hybrid DFT (HSE06) gives YbP2N4 (Cc, no. 9) a theoretical least direct gap of 2.96 eV, a theoretical band gap with spin-orbit coupling of 2.34 eV and a theoretical least direct gap with spin-orbit coupling of 2.35 eV.